Calculated properties

[PBEsol+DMFT] Sc6NiGa5 in Cmmm: highest long-lived on-site d-electron moment in the paramagnetic (PM) phase = 0.267 μB, largest unscreened (instantaneous) d-shell local moment = 1.042 μB, m*/m_band = 1.182
[PBEsol+DMFT] Zn2Ti3O, thin film exposing the (001) face, ca. 8 Å thick, in the ordered crystal's own setting, outermost Ti sites occupied by Zr: highest long-lived on-site d-electron moment in the paramagnetic (PM) phase = 0.506 μB, largest unscreened (instantaneous) d-shell local moment = 1.749 μB, m*/m_band = 1.309
[PBEsol+DMFT] L12 Cu3Pd in Pm-3m, No. 221, Bi_Pd, sublattice concentration 1/8: highest long-lived on-site d-electron moment in the paramagnetic (PM) phase = 0.000 μB, largest unscreened (instantaneous) d-shell local moment = 0.586 μB
[PBEsol+DMFT] Fe2Co3, (0001) film, about 8 Å thick ({111} on the underlying cubic axes), with Ni for the outermost Co: highest long-lived on-site d-electron moment in the paramagnetic (PM) phase = 2.578 μB, largest unscreened (instantaneous) d-shell local moment = 2.779 μB
[PBEsol+DMFT] Co6Ta2B in Fm-3m, No. 225, N_B, sublattice concentration 1/4: highest long-lived on-site d-electron moment in the paramagnetic (PM) phase = 0.148 μB, largest unscreened (instantaneous) d-shell local moment = 1.446 μB
[PBEsol+DMFT] A15 Cr3Ge: highest long-lived on-site d-electron moment in the paramagnetic (PM) phase = 0.159 μB, largest unscreened (instantaneous) d-shell local moment = 1.951 μB
[PBEsol+DMFT] BaCuMnSe3 in Cmcm, neutral Mn-on-Cu antisite, 36-atom cell: highest long-lived on-site d-electron moment in the paramagnetic (PM) phase = 4.178 μB, largest unscreened (instantaneous) d-shell local moment = 4.256 μB
[PBEsol+DMFT] W3Nb in Fm-3m, No. 225, (110) facet, thickness t = 6.7 Å: highest long-lived on-site d-electron moment in the paramagnetic (PM) phase = 0.154 μB, largest unscreened (instantaneous) d-shell local moment = 1.738 μB, m*/m_band = 1.033
[PBEsol+DMFT] VMnFeAl in F-43m: highest long-lived on-site d-electron moment in the paramagnetic (PM) phase = 0.689 μB, largest unscreened (instantaneous) d-shell local moment = 2.024 μB, m*/m_band = 1.629
[PBEsol+DMFT] CrN in I4/mmm: highest long-lived on-site d-electron moment in the paramagnetic (PM) phase = 2.672 μB, largest unscreened (instantaneous) d-shell local moment = 2.920 μB
[PBEsol+DMFT] VWTa2S8 in Pmm2, No. 25, P_S (next to 1 Ta and 2 V), sublattice concentration 1/16: highest long-lived on-site d-electron moment in the paramagnetic (PM) phase = 0.692 μB, largest unscreened (instantaneous) d-shell local moment = 1.893 μB
[PBEsol+DMFT] FeCo5Pd in R3m, (11-20) surface, 3.8 Å film: highest long-lived on-site d-electron moment in the paramagnetic (PM) phase = 2.651 μB, largest unscreened (instantaneous) d-shell local moment = 2.848 μB
[PBEsol+DMFT] full-Heusler SnRu2Mn, (110) facet, thickness t = 6.5 Å (remark: not the ground state): highest long-lived on-site d-electron moment in the paramagnetic (PM) phase = 3.827 μB, largest unscreened (instantaneous) d-shell local moment = 3.947 μB
[PBEsol+DMFT] Ca3ZnMnO6 in R-3c (remark: not the ground state): highest long-lived on-site d-electron moment in the paramagnetic (PM) phase = 2.942 μB, largest unscreened (instantaneous) d-shell local moment = 3.145 μB
[PBEsol+DMFT] Fe2Ca2Ge2N in C2/m, No. 12: highest long-lived on-site d-electron moment in the paramagnetic (PM) phase = 0.276 μB, largest unscreened (instantaneous) d-shell local moment = 1.818 μB, m*/m_band = 1.346
[PBEsol+DMFT] NiCo, thin film exposing the (001) face, thickness ≈ 8 Å, indexed as {10-11} in the underlying hexagonal cell: highest long-lived on-site d-electron moment in the paramagnetic (PM) phase = 1.367 μB, largest unscreened (instantaneous) d-shell local moment = 1.781 μB, m*/m_band = 3.058
[PBEsol+DMFT] Co2Ta in Fd-3m, No. 227: highest long-lived on-site d-electron moment in the paramagnetic (PM) phase = 0.234 μB, largest unscreened (instantaneous) d-shell local moment = 1.477 μB
[PBEsol+DMFT] CuAl2-type FeGe2, Li_Fe, sublattice concentration 1/8: highest long-lived on-site d-electron moment in the paramagnetic (PM) phase = 1.266 μB, largest unscreened (instantaneous) d-shell local moment = 2.030 μB
[PBEsol+DMFT] FeCo2 in C2/m, (110) surface, 3.4 Å film: highest long-lived on-site d-electron moment in the paramagnetic (PM) phase = 2.792 μB, largest unscreened (instantaneous) d-shell local moment = 2.929 μB
[PBEsol+DMFT] Pt3Co, thin film exposing the (111) face, thickness t ≈ 11 Å: highest long-lived on-site d-electron moment in the paramagnetic (PM) phase = 1.810 μB, largest unscreened (instantaneous) d-shell local moment = 2.001 μB
[PBEsol+DMFT] VCuK2S4 in Fddd, No. 70, (100) facet, thickness t = 4.0 Å: highest long-lived on-site d-electron moment in the paramagnetic (PM) phase = 3.045 μB, largest unscreened (instantaneous) d-shell local moment = 3.201 μB
[PBEsol+DMFT] TaWV2S8 in P3m1, neutral S vacancy (site 4 of 8), 36-atom cell: highest long-lived on-site d-electron moment in the paramagnetic (PM) phase = 0.516 μB, largest unscreened (instantaneous) d-shell local moment = 1.820 μB
[PBEsol+DMFT] SnCoF6 in R-3, No. 148: highest long-lived on-site d-electron moment in the paramagnetic (PM) phase = 2.918 μB, largest unscreened (instantaneous) d-shell local moment = 2.933 μB
[PBEsol+DMFT] Ga2PdPtCa in P4/nmm, No. 129, V_Ga^0 (5-fold site), cell size N_atoms = 30: highest long-lived on-site d-electron moment in the paramagnetic (PM) phase = 0.022 μB, largest unscreened (instantaneous) d-shell local moment = 0.687 μB
[PBEsol+DMFT] AuFeSb4 in P2_1/c, No. 14, (010) facet, thickness t = 6.4 Å: highest long-lived on-site d-electron moment in the paramagnetic (PM) phase = 0.586 μB, largest unscreened (instantaneous) d-shell local moment = 1.731 μB, m*/m_band = 1.401
[PBEsol+DMFT] D019 MoCo3 in P63/mmc: highest long-lived on-site d-electron moment in the paramagnetic (PM) phase = 0.268 μB, largest unscreened (instantaneous) d-shell local moment = 1.770 μB
[PBEsol+DMFT] Mn2As2O7 in C2/m (remark: not the ground state): highest long-lived on-site d-electron moment in the paramagnetic (PM) phase = 4.866 μB, largest unscreened (instantaneous) d-shell local moment = 4.880 μB
[PBEsol+DMFT] RhIrW2, thin film exposing the (110) face, thickness ~8 Å, Co replacing the outermost Rh atoms: highest long-lived on-site d-electron moment in the paramagnetic (PM) phase = 0.404 μB, largest unscreened (instantaneous) d-shell local moment = 1.523 μB, m*/m_band = 1.192
[PBEsol+DMFT] FeCu4Pd4 in I4/mmm: highest long-lived on-site d-electron moment in the paramagnetic (PM) phase = 2.841 μB, largest unscreened (instantaneous) d-shell local moment = 2.951 μB
[PBEsol+DMFT] diamond-cubic Ge in Fd-3m, Mo substituting for Ge, 1 in 54: highest long-lived on-site d-electron moment in the paramagnetic (PM) phase = 2.043 μB, largest unscreened (instantaneous) d-shell local moment = 2.541 μB
[PBEsol+DMFT] Ni4CoFe5 in P4/mmm, No. 123: highest long-lived on-site d-electron moment in the paramagnetic (PM) phase = 2.077 μB, largest unscreened (instantaneous) d-shell local moment = 2.496 μB
[PBEsol+DMFT] LaNi4Cu in P-6m2, Ag substituting for Cu, 1 in 6: highest long-lived on-site d-electron moment in the paramagnetic (PM) phase = 0.179 μB, largest unscreened (instantaneous) d-shell local moment = 1.018 μB